formula; system; method; Ga–Sb distance to the leaving group [Å]; magnitude of the imaginary vibrational frequency [1/cm]
second TS in the Ga-Sb bond-breaking reaction of the GaSb model cluster GaCl2(H2O)-SbH2 with OH⁻(aq); "3 further explicit waters, etchant at 1 mol/L, hydrolysis; at this point: H transfer"; B3LYP-D4/C-PCM; 4.402; 1271